First-principles data

Within r2SCAN+U+rVV10, InMnCdCl$_5$ in C2/c, No. 15 is found to have a largest spin moment within a sphere of 4.34 μB. Within DFT (r2SCAN), Ti2FeCoIr2Ga2 in P-4m2 is found to have a largest spin moment within a sphere of 1.44 μB. Within DFT (r2SCAN), VZrMg$_{14}$ in Amm2, No. 38 is found to have a largest spin moment within a sphere of 2.94 μB. Within r2SCAN+U+rVV10, MnGe$_2$I$_6$ in P-31m, No. 162 is found to have a largest spin moment within a sphere of 4.62 μB.